Calculated properties

The (0001) surface of Hf2PbC [P63/mmc] (slab: large) was studied in RPBE, where its DFT-RPBE adsorption energy E_ads of F equals -2.63 eV.
Within RPBE, Al2 N1 Ta3(221) [P4₁32] (slab: large) is found to have a DFT-RPBE adsorption energy E_ads of F of -2.47 eV.
Nb5 Rh1 Ta6 [Immm] (slab: large) was studied in RPBE, where its DFT-RPBE adsorption energy E_ads of F equals -1.675 eV.
Within RPBE, Ga1 Nb1 Os2(110) [Fm3̄m] (slab: large) is found to have a DFT-RPBE adsorption energy E_ads of F of -1.18 eV.
B1 N4 Zr5(001) [I4/m] (slab: large) was studied in RPBE, where its DFT-RPBE adsorption energy E_ads of F equals -1.728 eV.
Hf1 Ni1 P1 Zr1(012) [P2₁/m] (slab: large) was studied in RPBE, where its DFT-RPBE adsorption energy E_ads of F equals -2.005 eV.